Calculated properties

r2SCAN gives O at an interstitial site near the interface between (001)-oriented bixbyite In₂O₃ and an amorphous Al₂O₃ overlayer (0.0 Å into the amorphous Al2O3 from interface 2, bonded to 1 Al + 1 In + 1 O at charge +2, bonded to 4 In at charge -2) (remark: one site in one model; a metastable level in HSE06; the glass itself may hold the carrier; the defect moves or rebonds away from this site; its depth differs with its charge; the same calculation in HSE06 missed its lab check) a charge-transition level (-1/-2) above the valence band edge of bixbyite In₂O₃ of 1.58 eV.